compound  symmetry  system  method  result
Pd2Cu2Sn  C2/m  (001) surface, 13.6 Å film  r2SCAN+SOC  density of states within about 0.2 eV of the Fermi level 0.393 states/eV per atom
Au2Ag  Pnma  neutral Ag-on-Au antisite (site 2 of 2), 24-atom cell  DFT (LDA)  density of states within about 0.4 eV of the Fermi level 0.267 states/eV per atom